{"formula": "O interstitial near the Si(001) interface with HfO2", "case": "0.7 Å into the Si from interface 1, the upper (001) face of Si against HfO2, bonded to 2 Si at charge 0, bonded to 1 Hf + 2 Si at charge -2", "xc": "HSE06", "remark": "one site in one model; a metastable level; not converged with the cell's size; this method missed its lab check", "trap energy ET − EV for the -1/-2 transition, referenced to the Si valence band [eV]": 0.46, "CTL (-1/-2) depth below the Si CBM [eV]": 0.66, "(-1/-2) charge transition level above the VBM of amorphous HfO2 [eV]": 2.64, "CTL (-1/-2) depth below the a-HfO2 CBM [eV]": 2.91}
{"formula": "non-centrosymmetric orthorhombic Pca21 ZrO2 co-substituted with N on 3.12% of the anion positions and Cl on 3.12% of the anion positions", "case": "fully relaxed Zr32O60N2Cl2 supercell", "xc": "LDA", "remark": "not checked against measurements", "cell parameter a [Å]": 5.244, "b-axis length [Å]": 5.051, "lattice constant c [Å]": 5.058}
{"formula": "silicon-doped P6₃mc InN with 2.78% substitution on the indium sublattice (8.9×10²⁰ dopant atoms/cm³)", "case": "non-SOC calculation, ordered array of neutral impurities, host at its undoped r2SCAN lattice constants", "xc": "LAK on r2SCAN geometries", "remark": "not checked against measurements", "dopant scattering strength for electrons 1.44 eV from the band edge at scattering vector 0.55 Å⁻¹, as rms matrix element times cell volume [eV Å³]": 24}
{"formula": "In on the As site near the interface of HfO2 on In-terminated InAs(001)", "case": "IF 1, upper cation-terminated (001) InAs face against HfO2, depth 8.2 Å in InAs, NN: 4 In", "xc": "HSE06", "remark": "one site in one model; not converged with the cell's size; this method missed its lab check", "vertical transition level relative to the valence band maximum of InAs, q = +2 → +1 [eV]": 0.34, "structural relaxation energy after vertical charging, q = +2 to q = +1 [eV]": 0.34, "vertical transition level relative to the valence band maximum of InAs, q = +1 → +2 [eV]": -0.25, "structural relaxation energy after vertical charging, q = +1 to q = +2 [eV]": 0.25, "configuration-coordinate difference ΔQ between the +2 and +1 charge states [amu^½ Å]": 4.7}
{"formula": "amorphous In-Ga-Zn-O (In:Ga:Zn = 3:2:1)", "case": "In atom (bonded to 5 O; 2.59 Å from the defect) at an O vacancy (charge +2; the missing O was bonded to 4 In; nearest metals In at 2.3 Å, In at 2.4 Å, In at 2.6 Å, In at 2.7 Å and Ga at 3.3 Å)", "xc": "r2SCAN", "remark": "such values missed their lab check, which had only other elements; a learned potential made the glass; the structure isn't a minimum in HSE06", "¹¹⁵In NQCC (C_Q) [MHz]": 177, "EFG asymmetry parameter η": 0.69}
{"formula": "OH-terminated amorphous InGaZnO4 (6.9 OH nm⁻²)", "case": "band of the Al-O stretch of O bonded to Al and two Zn (mixed with the skeletal bend at Zn bonded to four O; one mode per cell) at the reacting site before the step O-AlCl2* + H2O → O-AlCl(OH)* + HCl (earlier: AlCl3 monomer binds at O-H and loses Cl as HCl), 1.2 nm² per periodic cell", "xc": "PBEsol", "remark": "such values missed their lab check in r2SCAN+rVV10; one small patch, and a learned potential made the glass", "harmonic vibrational wavenumber ν̃ [cm⁻¹]": 816}
{"formula": "α-Al2O3", "sg": "R-3c", "case": "interstitial Ta, in its lowest form at each charge", "xc": "r2SCAN", "remark": "the same atoms are lower as another defect; a doubtful state; not checked against measurements", "relaxation volume for q = +4, EF at the VBM [Å^3]": 25.9, "relaxation volume at charge +4, Fermi level at the bottom of the conduction band [Å^3]": 57.8}
{"formula": "Mo2C", "sg": "Pbcn", "case": "Fe on Mo's site", "xc": "r2SCAN", "Bader charge on Fe [e]": 0.66, "local magnetic moment on Fe [Bohr magnetons]": 2.78, "relaxation volume [Å^3]": -2.6, "shortest iron-carbon distance [Å]": 2.04}
{"formula": "Ba-site co-substituted BaZrO3 perovskite (1 Bi + 1 Li, 8-f.u. cell)", "case": "most favorable arrangement found, cell and ions relaxed, space group P4mm, referred to pseudo-cubic axes a ≤ b ≤ c", "xc": "LDA", "remark": "the same calculation in PBEsol on the r2SCAN+rVV10 structure missed its lab check", "electronic dielectric constant along a": 4.91, "ε∞ along b": 4.91, "high-frequency dielectric constant along c": 4.88}
{"formula": "bare GaAs(110)", "case": "Cl atom (bonded to As of the surface) of reacted Cl2 (split into Cl (on As) and Cl (on Ga)), coverage 0.74 per nm²", "xc": "r2SCAN+rVV10", "remark": "other products may be lower", "Cl–As(surf) bond length [Å]": 2.21, "vertical offset Δz from the highest non-H atom of the pre-adsorption surface [Å]": 1.2}
{"formula": "amorphous In-Ga-Zn-O (In:Ga:Zn = 3:1:1)", "case": "O atom (bonded to 2 In and 1 Ga; to 2 In, 1 Ga and 1 Zn without the defect; 1.80 Å from the defect) at an O vacancy (charge +2; the missing O was bonded to 2 In and 1 Ga; nearest metals Ga at 1.8 Å, In at 2.0 Å, In at 2.5 Å, In at 3.4 Å and Zn at 3.5 Å)", "xc": "r2SCAN", "remark": "not checked against measurements; a learned potential made the glass; includes a lasting rearrangement of the glass; without the cell's charged background, about 0.2 eV higher per unit of positive charge; with the core hole its sign may differ", "initial-state O 1s core-level shift (CLS) from the mean O binding energy in the defect-free film [eV]": 0.74, "O 1s binding energy shift without final-state effects, relative to the same atom in the absence of the defect [eV]": 0.24}
{"formula": "mixed H/Cl-terminated Si(100)-(2×1) made by exchanging 6.8 H per nm² for Cl on dimers fully capped with one H per dimer atom", "case": "one impact of a neutral 25 eV Ar atom, perpendicular incidence, path 1.95 Å from Cl lying 1.9 Å above the top and 1.23 Å from Si lying 2.5 Å below the top, slab temperature 0 K, at the time of largest force on the projectile", "xc": "r2SCAN molecular dynamics", "remark": "one trajectory, not a mean", "F_net on the projectile [eV/Å]": 19.1, "projectile–nearest Si distance [Å]": 1.70, "signed depth of the projectile from the uppermost host atom (positive downward) [Å]": 1.03, "kinetic energy (KE) of the impinging particle [eV]": 4.94}
{"formula": "aqueous GeH(OH)2-SiH3 + HF + H3O⁺ reaction (Ge–Si cleavage, SiGe cluster model)", "case": "with 3 extra water molecules treated explicitly, 1 mol L⁻¹ preassembled etchant, via an associative pathway", "xc": "ωB97M-V/C-PCM//B3LYP-D4", "remark": "this method missed its lab check", "free energy of the pre-reaction complex with respect to the isolated reactants at 25 °C [kJ mol⁻¹]": 7.1, "G(TS1) − ΣG(isolated reactants) at 25 °C (Ge–F bond formation and 2 H transfers) [kJ mol⁻¹]": 25.7, "ΔG(INT) vs. separated reactants (adduct, 25 °C) [kJ mol⁻¹]": -8.6, "Gibbs free energy ΔG at 25 °C of the second transition state, involving cleavage of the Ge–Si bond and 4 hydrogen transfers, referenced to infinitely separated reactants [kJ mol⁻¹]": 188.1, "product-complex free energy at 25 °C, referenced to the free reactants [kJ mol⁻¹]": -12.6}
{"formula": "Zn on Mo's site in amorphous MoN", "case": "mean over sites", "xc": "r2SCAN", "remark": "not checked against measurements; a learned potential made the glass", "substitutional energy with respect to bulk zinc and bulk molybdenum [eV]": 1.42}
{"formula": "α-cristobalite SiO2(101) with a single-silanol surface concentration of 4.9 × 10¹⁴ cm⁻²", "case": "reaction O-Sn(NMe2)3* + H2S → O-Sn(NMe2)2(SH)* + HNMe2 (co-reactant's ligand exchange; following O-H* + Sn(NMe2)4 → O-Sn(NMe2)3* + HNMe2; the grafted Sn is bonded to one O of the surface), A_cell = 1.63 nm²", "xc": "rev-vdW-DF2//r2SCAN+rVV10", "remark": "not checked against measurements", "binding energy of the reactant to the surface (negative if bound) [eV]": -0.51, "net energy change from isolated reactants to isolated products [eV]": -0.65, "ΔE (separated reactants → adsorbed products, before desorption) [eV]": -0.70, "desorption energy of the gaseous byproduct [eV]": 0.05}
{"formula": "β-Si3N4(0001) with 6.0 NH2 and 6.0 NH per nm², after adsorbing 0.7 HF per nm²", "case": "1.50 nm² cell", "xc": "RPBE//r2SCAN+rVV10", "shift of the vacuum level from the unmodified surface, relative to the potential deep in the slab [eV]": 0.26}
{"formula": "β-gallium oxide", "case": "(Li(Ga) + Ti(Ga)) complex, charge -1, on the Ga site with 6 O at 1.94 to 2.07 Å, atom: Ti with 6 O at 1.79 to 2.21 Å, part of the defect", "xc": "r2SCAN", "QTAIM atomic charge of Ti in the ground state [e]": 2.32}
{"formula": "elementary step *N2O → *N2 + *O on Ru(0001) in the presence of 1.9 adsorbed MeCp per nm²", "case": "slab cell with a surface area of 1.59 nm²", "xc": "optB88-vdW//rev-vdW-DF2", "remark": "not checked against measurements", "energy change of the surface reaction, each species adsorbed on its own [eV]": -2.84}
{"formula": "Al(111) (clean surface)", "case": "ordered monolayer of the phosphonic acid C6H7O3P (R-PO(OH)2 → RPO3* + H2, R = phenyl), packing density 4.15 molecules/nm², 2 per supercell", "xc": "BEEF-vdW on rev-vdW-DF2 geometries", "remark": "not checked against measurements", "Φ_bare [eV]": 4.27}
{"formula": "a 2-atom In cluster on bare TiC(100)", "case": "lowest form found, unreacted with the surface", "xc": "r2SCAN+rVV10", "remark": "this method missed its lab check", "energy gain per atom on clustering of isolated adatoms (positive if clustering is favourable) [eV]": 0.04, "detachment energy of one atom to an isolated adatom [eV]": 0.08, "cohesive energy per atom of the adsorbed cluster, including its bonding to the surface, vs. free atoms (positive = bound) [eV]": 2.34}
{"formula": "tetragonal CuAl2 (copper dialuminide)", "sg": "I4/mcm", "case": "Ir randomly substituted for Cu, concentration 9% on the copper sublattice, 2.9 per 100 sites overall, frozen ions, orientationally averaged", "xc": "PBEsol + Kubo-Greenwood", "ρ_res [μΩ-cm]": 11.7, "residual electrical resistivity normalized by defect concentration [μΩ cm per % of sites]": 4.1}
{"formula": "reaction AlH3(N(CH3)3)* → AlH2(N(CH3)3)* + H* on Al/Rh-terminated RhAl(110) precovered with 3.0 PF3 per nm²", "case": "slab cell with a surface area of 1.01 nm²", "xc": "rev-vdW-DF2", "remark": "this method missed its lab check on clean surfaces' barriers", "energy barrier for the surface reaction from the adsorbed initial state [eV]": 0.05, "TS energy vs. gas-phase reactant [eV]": -2.98, "transition-state energy relative to that on the clean surface, both referenced to the gas phase [eV]": 0.13}
{"formula": "baddeleyite (zirconia)", "case": "(C(O) + Cl(O)) complex, charge 0, spin 1/2, on the O site with 4 Zr at a mean 2.21 Å and the O site with 3 Zr at a mean 2.09 Å, about C1 symmetry, nucleus: O with 4 Zr at 2.14 to 2.36 Å, 2.76 Å from the atom with the most spin", "xc": "DD-PBE0 on HSE06 geometries", "remark": "this charge is never the stable one", "¹⁷O hyperfine coupling (Axx + Ayy + Azz)/3 [MHz]": -4.88, "¹⁷O anisotropic hfi parameter (A∥ − a)/2 [MHz]": -2.64, "¹⁷O quadrupole coupling constant [MHz]": -0.90, "atomic spin population (Voronoi partitioning) [electrons]": 0.015}
{"formula": "initially bare monoclinic HfO2(-111), after adding 10.7 HF per nm²", "case": "one impact of a neutral 25 eV Ar atom, at normal incidence, lateral offsets 1.26 Å from H (0.3 Å down from the top) and 1.79 Å from F (0.2 Å down from the top), surface at 0 K", "xc": "r2SCAN molecular dynamics", "remark": "the total energy wasn't well conserved; one trajectory, not a mean", "kinetic energy of the atoms remaining in or on the target in the last MD frame (327 fs) [eV]": 5.82, "ΔPE at the last time step (327 fs) [eV]": 10.83, "time-integrated power lost through damping to the surrounding solid at the end of the 327 fs trajectory [eV]": 5.34}
{"formula": "amorphous Ga-Zn oxide (Ga:Zn = 1:1)", "case": "O atom (bonded to 2 Ga and 1 Zn; 2.44 Å from the defect) at an O vacancy (charge +2; the missing O was bonded to 1 Ga and 3 Zn; nearest metals Ga at 2.1 Å, Zn at 2.2 Å, Zn at 2.3 Å, Zn at 2.4 Å and Zn at 3.7 Å)", "xc": "r2SCAN", "remark": "not checked against measurements; a learned potential made the glass; without the cell's charged background, about 0.2 eV higher per unit of positive charge; with the core hole its sign may differ", "initial-state O 1s core-level shift (CLS) from the mean O binding energy in the defect-free film [eV]": 0.14, "O 1s binding energy shift without final-state effects, relative to the same atom in the absence of the defect [eV]": 0.88}
{"formula": "the reaction Mo(CH2CHCH2)Cp(CO)2* → Mo(cyclo[CCHCHCHCH])(CH2CHCH2)(CO)2* + H* on Mo(321) precovered with 6.6 CO per nm²", "case": "1.67 nm² cell", "xc": "harmonic transition-state theory on rev-vdW-DF2", "remark": "this method missed its lab check on clean surfaces' barriers; the barrier may be far too high, as the path may not begin at the reactant's lowest pose; the barrier may be too low, as DFT didn't follow the whole path; any barrier to entering the layer is left out; may be too fast, as any rise to the separated fragments isn't counted", "log10(sr) at 300 °C, with sr the reactive sticking coefficient without blocking by the layer": 0.0}
{"formula": "a Si dangling bond (backed by two O and one Si) near the interface of SiO2 on Si0.75Ge0.25(110) strained to Si", "case": "1.4 Å into the amorphous SiO2 from interface 1, total charge 0, reaction: Si-H + HCl → Si-Cl + H2", "xc": "HISS", "remark": "one path at one site in one model; not checked against measurements", "energy of the initial state with respect to a lone neutral passivated site and a free HCl molecule [eV]": 0.44, "transition-state energy relative to the isolated neutral passivated site and gas-phase HCl [eV]": 1.90, "total-energy change from separated reactants to separated products [eV]": -0.28}
{"formula": "reaction of SiBr4 with SiHCl3 to form SiBr3SiCl3 and HBr in the gas phase", "xc": "ωB97M-V//ωB97X-D3(BJ)", "remark": "not checked against measurements", "molar reaction enthalpy ΔrH at T = 298 K [kJ mol⁻¹]": 79.8, "reaction Gibbs energy ΔrG at 100 °C and 1 bar [kJ mol⁻¹]": 84.9, "reaction Gibbs energy ΔrG at 200 °C and 1 bar [kJ mol⁻¹]": 87.3, "reaction Gibbs energy ΔrG at 300 °C and 1 bar [kJ mol⁻¹]": 89.7, "reaction Gibbs energy ΔrG at 400 °C and 1 bar [kJ mol⁻¹]": 92.2}
{"formula": "TiN(100) (clean surface)", "case": "Cl atom (in Cl3Zr; bonded to Zr, and to Ti of the surface; one of 3 alike) of the adsorbed product of the step ZrCl4 → ZrCl3* + Cl*, coverage 0.86 × 10¹⁴ cm⁻²", "xc": "r2SCAN+rVV10", "remark": "the product may have lower forms", "bonded Cl–Zr distance [Å]": 2.41, "Cl–Ti(surf) bond length [Å]": 2.59, "vertical offset Δz from the highest non-H atom of the pre-adsorption surface [Å]": 2.5}
{"formula": "cubic Al4Sb3As", "sg": "P-43m", "case": "Sr(Al), ordered alloy", "xc": "r2SCAN+rVV10 with HSE06 band edges", "remark": "such peaks were too low in GaN; this method missed its lab check on levels", "emission peak energy for radiative electron capture in charge state 0 [eV]": 0.67}
{"formula": "initially unpassivated 4H-SiC(11-20) with 11.2 nm⁻² adsorbed Cl", "case": "1.07 nm² slab cell", "xc": "r2SCAN+rVV10", "remark": "a rebuilt layer, which a real surface needn't reach; from a provisional projection", "average ICOHP of the intact Si–C back bonds before surface modification (lifted surface Si bonded to 2 added Cl) [eV]": -9.29, "ICOHP on the modified surface averaged over the intact backbonds to C neighbors of a raised surface Si bearing 2 added Cl [eV]": -6.28}
{"formula": "amorphous gallium zinc oxide with an atomic Ga:Zn ratio of 2:1", "case": "O atom (bonded to 2 Ga and 1 Zn; 3.42 Å from the defect) at interstitial H (charge -1; as a hydroxyl; nearest metals Ga at 2.4 Å, Ga at 2.4 Å, Ga at 2.7 Å, Zn at 2.8 Å and Ga at 3.1 Å)", "xc": "HSE06 on r2SCAN geometries", "remark": "such values missed their lab check; a learned potential made the glass; metals trap two of the electrons; includes a lasting rearrangement of the glass", "C_Q(¹⁷O) [MHz]": 4.45}